Simulation summary

formula & symmetry & method & result \\
\hline
Ca$_2$In$_8$Ni & P4/mmm & r2SCAN & electrons per atom (filled shells, Ni 3d) 8.9; band centre from the Fermi level (filled shells, Ni 3d) -1.88 eV; electrons per atom (filled shells, In 5s) 1.2; band centre from the Fermi level (filled shells, In 5s) -5.38 eV; electrons per atom (filled shells, In 5p) 2.2; band centre from the Fermi level (filled shells, In 5p) -3.01 eV \\
CsNpBr4 & Cmcm & r²SCAN+U & electrons per atom (filled shells, Cs 5p) 6.0; band centre from the valence band top (filled shells, Cs 5p) -7.69 eV; electrons per atom (filled shells, Np 6d) 1.7; electrons per atom (filled shells, Np 5f) 4.2; band centre from the valence band top (filled shells, Np 5f) -0.42 eV; electrons per atom (filled shells, Br 4p) 5.4 \\
GeKScSe$_3$ & P2$_1$/m & r²SCAN+rVV10 & electrons per atom (filled shells, K 3p) 6.0; band centre from the valence band top (filled shells, K 3p) -14.24 eV; electrons per atom (filled shells, Sc 3d) 1.6; electrons per atom (filled shells, Ge 4s) 1.6; band centre from the valence band top (filled shells, Ge 4s) -7.58 eV; electrons per atom (filled shells, Ge 4p) 2.2 \\
Zr3GaN & Cmcm & r2SCAN & electrons per atom (filled shells, Zr 4d) 2.8; band centre from the Fermi level (filled shells, Zr 4d) -2.07 eV; electrons per atom (filled shells, Ga 4s) 1.2; band centre from the Fermi level (filled shells, Ga 4s) -6.59 eV; electrons per atom (filled shells, Ga 4p) 2.5; band centre from the Fermi level (filled shells, Ga 4p) -2.04 eV \\